| compound | space group | case | method | remark | result |
|---|---|---|---|---|---|
| A15 V3Pd | - | substitutional Ti impurity at the vanadium site (Ti_V), 1 in 24 | PBEsol | - | density of states within about 0.4 eV of the Fermi energy 1.305 states/eV per atom |
| monoclinic Fe13Si2 | C2/m, no. 12 | (0 0 1) facet, 14.0 Å film | HSE06 | - | calculated band-gap energy 0.0 eV |
| hexagonal Te2Se | P63mc, no. 186 | two-dimensional crystal, 1 layer | HISS+SOC | doubtful | valence band maximum below the vacuum level 6.1 eV |
| corundum-type Mg4Ta2O9 | P-3c1, no. 165 | - | DD-r2SCANH | - | calculated band-gap energy 7.2 eV |
| orthorhombic Zn3MoN4 | Pmn21, no. 31 | substitutional W impurity at the Mo site (W_Mo), 1 in 4 | HISS+SOC | - | calculated widest band gap in the vicinity of the Fermi level 4.038 eV; calculated HOMO-LUMO energy gap ΔE_HL 4.038 eV |
| rhombohedral ScZr3Ru4 | R-3m, no. 166 | (10-10) facet, 6.6 Å film | HSEsol | doubtful: it includes the strain energy of another functional's geometry | surface energy per unit area 2.9 J m⁻² |
| Co3Ag | Pmmn | - | PBEsol+SOC | - | density of states within about 0.4 eV of the Fermi energy 1.163 states/eV per atom; largest atomic spin magnetic moment 1.755 μ_B; highest atom-resolved orbital moment m_L in absolute value 0.092 μ_B |
| rhombohedral YSc2Pd4In | R-3m, no. 166 | - | r2SCAN+rVV10 | - | density of states within about 0.4 eV of the Fermi energy 0.559 states/eV per atom |